DFT results

Sr3WO6 in R-3, at 600 K by r²SCAN → median free path ℓ of the phonons that carry heat 31 nm, median velocity of the phonons responsible for heat conduction 2.5 km s⁻¹, thermal-conductivity-weighted median phonon lifetime 11 ps
AlO$_{6}$ScZn$_{3}$ in R3m, for T = 300 K by r²SCAN → median free path ℓ of the phonons that carry heat 69 nm, median velocity of the phonons responsible for heat conduction 3.2 km s⁻¹, thermal-conductivity-weighted median phonon lifetime 26 ps
N$_{2}$OSr$_{3}$Zn in P4/mmm, for T = 600 K by r²SCAN → median free path ℓ of the phonons that carry heat 10 nm, median velocity of the phonons responsible for heat conduction 2.6 km s⁻¹, thermal-conductivity-weighted median phonon lifetime 3.9 ps
F$_{6}$FeV in R$\bar{3}$, for T = 300 K by r2SCAN+U → median free path ℓ of the phonons that carry heat 15 nm, median velocity of the phonons responsible for heat conduction 3.2 km s⁻¹, thermal-conductivity-weighted median phonon lifetime 4.8 ps
InGa2MoO6 in C2/c, at 300 K by r2SCAN+U → median free path ℓ of the phonons that carry heat 170 nm, median velocity of the phonons responsible for heat conduction 3.1 km s⁻¹, thermal-conductivity-weighted median phonon lifetime 43 ps
α-lithium iodate, for T = 300 K by r²SCAN → median free path ℓ of the phonons that carry heat 7.4 nm, median velocity of the phonons responsible for heat conduction 2.2 km s⁻¹, thermal-conductivity-weighted median phonon lifetime 3.3 ps
Ba$_{2}$HMnO$_{9}$V$_{2}$ in P2$_{1}$/m, for T = 300 K by r2SCAN+U → median free path ℓ of the phonons that carry heat 7.1 nm, median velocity of the phonons responsible for heat conduction 2.2 km s⁻¹, thermal-conductivity-weighted median phonon lifetime 3.2 ps
Bi$_{2}$CaHfO$_{6}$ in R3, for T = 300 K by r²SCAN → median free path ℓ of the phonons that carry heat 22 nm, median velocity of the phonons responsible for heat conduction 2.0 km s⁻¹, thermal-conductivity-weighted median phonon lifetime 8.4 ps
Lu2ZnO4 in C2/m, at 300 K by r²SCAN → median free path ℓ of the phonons that carry heat 35 nm, median velocity of the phonons responsible for heat conduction 2.7 km s⁻¹, thermal-conductivity-weighted median phonon lifetime 12 ps
CsFeO$_{8}$S$_{2}$ in P$\bar{3}$, for T = 300 K by r2SCAN+U → median free path ℓ of the phonons that carry heat 5.7 nm, median velocity of the phonons responsible for heat conduction 2.4 km s⁻¹, thermal-conductivity-weighted median phonon lifetime 3.0 ps
pseudobrookite iron(III) titanate, for T = 300 K by r2SCAN+U → median free path ℓ of the phonons that carry heat 88 nm, median velocity of the phonons responsible for heat conduction 3.8 km s⁻¹, thermal-conductivity-weighted median phonon lifetime 14 ps
As$_{4}$Ca$_{5}$ in Cmce, for T = 300 K by r2SCAN+rVV10 → median free path ℓ of the phonons that carry heat 18 nm, median velocity of the phonons responsible for heat conduction 2.6 km s⁻¹, thermal-conductivity-weighted median phonon lifetime 5.6 ps
Cl$_{8}$Na$_{2}$Ti$_{3}$ in C2/m, for T = 300 K by r2SCAN+U → median free path ℓ of the phonons that carry heat 14 nm, median velocity of the phonons responsible for heat conduction 2.1 km s⁻¹, thermal-conductivity-weighted median phonon lifetime 6.0 ps
Al$_{12}$Mo in Im$\bar{3}$, for T = 600 K by r²SCAN → median free path ℓ of the phonons that carry heat 8.0 nm, median velocity of the phonons responsible for heat conduction 3.7 km s⁻¹, thermal-conductivity-weighted median phonon lifetime 1.9 ps
AsBSi$_{2}$ in I$\bar{4}$2d, for T = 300 K by r²SCAN → median free path ℓ of the phonons that carry heat 420 nm, median velocity of the phonons responsible for heat conduction 4.2 km s⁻¹, thermal-conductivity-weighted median phonon lifetime 82 ps
8H-carborundum, for T = 300 K by r²SCAN → median free path ℓ of the phonons that carry heat 560 nm, median velocity of the phonons responsible for heat conduction 7.0 km s⁻¹, thermal-conductivity-weighted median phonon lifetime 85 ps